Within ωB97M-V//ωB97X-D3(BJ), the gas-phase dissociative ionization e⁻ + SiH(NMe2)3 → Si(NMe2)3 + H⁺ + 2 e⁻ (remark: not checked against measurements) is found to have a thermochemical threshold energy at 0 K of 17.51 eV. a free-standing α-Al2O3(10-10) thin film (corundum, R-3c, 8 cation layers) (indexed on a 4.8 × 4.8 × 13.0 Å cell, 2×1 cell, bare, doped with 1 Y for Al per 123 Å² cell, dopants in the second cation layer) was studied in LDA on r2SCAN+rVV10 geometries (remark: the same calculation in r2SCAN+rVV10 missed its lab check), where its segregation energy from the film's middle (negative if favorable) equals -2.401 eV per Y.